DFT results

[DFT-PBE] Zn2SeTe (space group P3m1): lattice parameter along the a axis = 4.212 Å, cell parameter along the c axis = 6.915 Å, density = 5.273 g/cm3, avg. NN distance rNN = 2.536 Å, min. Se–1NN distance = 2.486 Å, distance from selenium to the furthest atom in its first coordination sphere = 2.548 Å
[DFT-PBE] InBAsSb (space group R3m, rhombohedral): lattice parameter along the a axis = 4.026 Å, cell parameter along the c axis = 20.35 Å, density = 5.620 g/cm3, avg. NN distance rNN = 2.296 Å
[DFT-r2SCAN] SrAl2TiO6 (space group R32), at 5 GPa: lattice parameter along the a axis = 5.155 Å, cell parameter along the c axis = 12.78 Å, density = 4.837 g/cm3, avg. NN distance rNN = 1.902 Å, min. O–1NN distance = 1.813 Å, distance from oxygen to the furthest atom in its first coordination sphere = 1.982 Å
[PBE+U] LaTeVO6 (space group Cc, monoclinic): lattice parameter along the a axis = 5.265 Å, length of lattice vector b = 9.206 Å, cell parameter along the c axis = 10.40 Å, angle between the a and c axes of the conventional cell = 90.40 °